Task: estimate the r²SCAN+rVV10 result for amorphous Ta$_{0.84}$Zr$_{0.16}$O$_{2.42}$ (remark: a learned potential made the glass).
Answer: mass density ρ$_m$ 7.304 g/cc, Young's modulus 95.2 GPa, average cation CN 5.75, mean bond length 1.985 Å and formation energy E$_f$ -3.11 eV per atom

Task: estimate the r²SCAN+rVV10 result for amorphous Ge$_5$Se$_{33}$Te$_{62}$ (remark: a learned potential made the glass).
Answer: mass density ρ$_m$ 5.305 g/cc, Young's modulus 18.6 GPa, mean coordination number (MCN) 2.29, mean bond length 2.665 Å and formation energy E$_f$ 0.0699 eV per atom

Task: estimate the r²SCAN+rVV10 result for amorphous Sb20Ge10Te48Se22 (remark: a learned potential made the glass).
Answer: mass density ρ$_m$ 5.386 g/cc, Young's modulus 19.3 GPa, mean coordination number (MCN) 2.54, mean bond length 2.707 Å and formation energy E$_f$ -0.0373 eV per atom

Task: estimate the HSE06 hybrid DFT result for amorphous As24Ge24Se41.6S10.4 (remark: a learned potential made the glass).
Answer: calculated electronic band gap ignoring tail states 2.12 eV

Task: estimate the r²SCAN with HSE06's shift result for amorphous TiO$_2$-Al$_2$O$_3$-HfO$_2$ (25 mol% Al$_2$O$_3$ and 15 mol% HfO$_2$, balance TiO$_2$) (remark: a learned potential made the glass).
Answer: calculated optical gap E$_{opt}$ from Tauc extrapolation 4.11 eV and n(633 nm) 2.109

Q: What does r²SCAN with HSE06's shift give for amorphous In$_2$O$_3$-SnO$_2$-Al$_2$O$_3$ (27.9 mol% In$_2$O$_3$ and 19.1 mol% Al$_2$O$_3$, balance SnO$_2$) (remark: a learned potential made the glass)?
A: The n(633 nm) is 1.990.

Task: estimate the HSE06 hybrid DFT result for amorphous Y$_2$O$_3$-doped SiO$_2$ (14.9 mol% Y$_2$O$_3$) (remark: a learned potential made the glass).
Answer: calculated E$_g$ including tail states 5.86 eV

Q: What does r2SCAN meta-GGA give for amorphous HfO$_2$-Ta$_2$O$_5$-ZrO$_2$ (14.6 mol% ZrO$_2$ and 12.4 mol% Ta$_2$O$_5$, balance HfO$_2$) (remark: a learned potential made the glass)?
A: The static relative permittivity is 18.5.